{"formula": "Na6SiTe", "sg": "P-6m2, #187", "case": "(11-20) slab, 5.3 Å thick film", "xc": "DFT (LDA)", "remark": "doubtful", "electron work function [eV]": 2.48}
{"formula": "LuO3Y", "sg": "P3m1, #156", "xc": "SevenNet-0 (machine-learned potential)", "E_f [eV per atom]": -3.58}
{"formula": "AlAsIn2Sb2", "sg": "Imm2, #44", "xc": "PET-OMAD-S (machine-learned potential)", "average volume per atom [Å^3/atom]": 30.3}
{"formula": "Pb3STe2", "sg": "I4/mmm, #139", "case": "(100) slab, 6.7 Å thick film", "xc": "DFT (r2SCAN)", "electron work function [eV]": 4.39}
{"formula": "S7SeSn2Zr2", "sg": "P3m1, #156", "case": "Sb-on-Sn substitution (Sb_Sn) (site 1 of 2), 16.7% Sb-doped", "xc": "PBE+D3(BJ)", "unit-cell edge length a [Å]": 3.664, "lattice parameter c [Å]": 23.34, "average bond length at the dopant site (6 nearest neighbors) [Å]": 2.629, "volumetric strain based on volume per atom [%]": 0.198}
{"formula": "BiSeTeTl", "sg": "R3m, #160", "case": "(11-20) slab, 8.7 Å thick film", "xc": "DFT (LDA)", "calculated smallest direct gap [eV]": 0.923}
{"formula": "AlInP2", "sg": "I-4m2, #119", "case": "Fe-on-Al substitution (Fe_Al), on 1 of 8 sublattice sites", "xc": "DFT (PBE)", "remark": "doubtful: the moment doesn't fit the electron count, so bands are partly filled on this k-mesh", "cell spin magnetic moment [μ_B]": 4.539, "largest local magnetic moment (spin contribution) [μ_B]": 3.175}
{"formula": "Ge3Pt8Si5", "sg": "Pm, #6", "case": "neutral N in an interstitial position (N_i), periodic cell with 32 atoms", "xc": "DFT (r2SCAN)", "max. displacement of host atoms [Å]": 0.360}
{"formula": "Ba3HfTi2O9", "sg": "Cmm2", "case": "neutral O vacancy (next to 2 Hf), 30-atom cell, from the pure elements", "xc": "optB88-vdW", "remark": "doubtful: it includes the strain energy of another functional's geometry", "formation enthalpy [eV]": 7.36}
{"formula": "Cd3MgS2Te2", "sg": "R3m, #160", "case": "(11-20) slab, 4.3 Å thick film", "xc": "DFT (r2SCAN)", "conduction band minimum below the vacuum level [eV]": 3.33}
{"formula": "S3Sb4Te3", "sg": "C2/m, #12", "case": "(010) slab, 4.1 Å thick film", "xc": "DFT (r2SCAN)", "ionization potential (IP) [eV]": 5.04}
{"formula": "ruthenium metal", "sg": "Fm-3m, #225", "xc": "DFT (LDA)", "electronic density of states near the Fermi level (within about 0.4 eV) [states/eV per atom]": 0.979}